Simulation summary

Ir(CH2CHCHCH2)Cp adsorbed on Ir(211) precovered with 7.7 NH per nm², 1.82 nm² cell
functional: rev-vdW-DF2
shortest bond from adsorbate Ir to surface Ir: 2.67 Å
shortest bond from adsorbate C to surface Ir: 2.13 Å
longest Ir-C bond length within the adsorbate: 2.32 Å
longest C-C bond length within the adsorbate: 1.48 Å